Computed values

trigonal LuF3 (lutetium fluoride) (space group #164), (10-10)-oriented surface, thickness t = 13.4 Å; PBEsol; calculated band-gap energy 6.60 eV